r²SCAN run on substitutional P on the Al sublattice at the (211) twin boundary in θ-CuAl2, one solute atom per 0.74 nm² (remark: not checked against measurements; the solute relaxes over 1 Å off that site) finished: segregation energy at the most stable site, relative to a substitutional site in bulk CuAl2 (negative = favorable segregation) = -0.34 eV